GGA-PBEsol predicts that AlCaIrZr in F$\bar{4}$3m (remark: doubtful) has a mean electron mass of 0.92 electron masses.

vdW-DF-C09 predicts that Ca2SiS4 in P21/m (remark: doubtful: it includes the strain energy of another functional's geometry) has an energy of formation of -1.83 eV per atom.

v2-sregTM predicts that CrN$_{4}$TiW$_{2}$ in P3m1 (P3m1-type order, 4% pairs of dissimilar atoms) has a density of states within about 0.4 eV of the Fermi level of 0.546 states/eV per atom, a spin polarisation near the Fermi level of 19.69 % and a largest spin moment on one atom of 1.916 μB.

HSE06 predicts that CoFe$_{5}$ in Amm2 (+2.4% [100] uniaxial strain) has a net moment of 2.64 μB per atom.

r²SCAN predicts that TiAl3-type InPd$_{3}$ has a volume of 16.1 Å³ per atom.

SevenNet-0 (machine-learned potential) gives As$_{2}$HfPb$_{2}$Zr$_{3}$ in P3m1 an elastic constant C44 of 52.66 GPa and a Poisson's ratio (Hill average) of 0.384.

r²SCAN gives Pt4Ag3Sn in I4/mmm a reflectance at 589 nm of 58.02 %, a refractive index at 589 nm of 2.407, an extinction coefficient at 589 nm of 3.365 and an extinction coefficient at 193 nm of 1.674.

B1WC predicts that CaSi4O4 in I41/amd has a computed smallest direct gap of 1.786 eV.

r2SCAN+rVV10 predicts that GeS$_{7}$Sb$_{4}$ in P$\bar{3}$m1 (+1.5% biaxial strain parallel to (0001), zero out-of-plane strain) has a hole mass (harmonic mean over directions) of 0.473 m_e, an energy relative to the unstrained cell of 4.159 meV/atom and a mean in-plane stress, positive in tension of 1.923 GPa.

r²SCAN gives O$_{6}$PPdSr in P312 a shear modulus (Hill average) of 55.66 GPa, a Young's modulus (Hill average) of 145.1 GPa, an elastic constant C11 of 261.9 GPa, an elastic constant C12 of 122.0 GPa, an elastic constant C13 of 66.14 GPa and an elastic constant C33 of 146.1 GPa.

r²SCAN gives rhodium metal in Cmcm a density of 12.25 g/cm³, a mean distance to the nearest neighbour of 2.596 Å, a lattice constant a of 2.685 Å, a lattice constant b of 9.917 Å, a lattice constant c of 8.383 Å and a shortest distance from Rh to another atom of 2.571 Å. Measurements on Rh (Fm-3m) find a density of 12.41 g/cm³ (wrought metal).

HISS predicts that AgIrS$_{2}$ in P$\bar{3}$m1 (remark: without LO-TO splitting) has a top optical phonon of 351 cm⁻¹.

GGA-PBEsol gives BeNiS$_{4}$Zn$_{2}$ in I$\bar{4}$2m a net moment of 0.24 μB per atom.

r²SCAN predicts that AgInS2 in Ama2 has a density of 4.822 g/cm³, a mean distance to the nearest neighbour of 2.462 Å, a lattice constant a of 8.280 Å, a lattice constant b of 8.287 Å and a lattice constant c of 11.51 Å. Experiment gives AgInS2 (chalcopyrite, I-42d) a density of 5 g/cm³ (low-temperature form).

PBE0 gives CdPb$_{2}$Se$_{4}$Sn in P3m1 a computed smallest direct gap of 2.378 eV.

GGA-PBEsol gives FeCdGa5 in Ama2 (on the lattice of FeAl5Cd) a computed band gap of 0.00 eV.

CAM-B3LYP predicts that KCdN3O6 in R3 has a computed band gap of 7.60 eV.

BEEF-vdW predicts that AuMg$_{3}$Rh$_{4}$ in I4$_{1}$/amd (remark: doubtful: it includes the strain energy of another functional's geometry) has an energy relative to the P4/mmm order of -9.114 meV/atom.

HSE12 gives FeCo3N in Pm-3m a computed band gap of 0.00 eV.

evGW@r2SCAN gives CdMg$_{2}$O$_{4}$Zn in P3m1 ((0001) in-plane biaxial strain of +1.2%) a computed band gap of 2.94 eV.

SevenNet-l3i5 (machine-learned potential) predicts that Ba$_{2}$O$_{6}$SbTb in Fm$\bar{3}$m has an energy of formation of -2.68 eV per atom.

HSE06+D3 gives C$_{3}$H$_{3}$BrN$_{2}$S$_{3}$ in P2$_{1}$/m a volume of 17.3 Å³ per atom.

LDA gives Fe$_{13}$Ga$_{3}$ in Amm2 a net moment of 1.78 μB per atom.

rVV10 predicts that monoclinic ferrocene (C$_{10}$H$_{10}$Fe) (at 2 GPa) has a volume of 8.0 Å³ per atom.